Simulation summary

With r²SCAN+rVV10, we obtain for Pd2I5Br [No. 5] a formation enthalpy of -0.22 eV per atom.
Calculations on Li3Mg3Ge2Si [No. 189] with DFT (PBE) yield a theoretical density of 2.81 g/cm^3, an energy relative to competing phases of 32 meV atom⁻¹, an atomization energy per atom of 2.63 eV per atom and a density of states at the Fermi energy of 0.29 per eV per atom.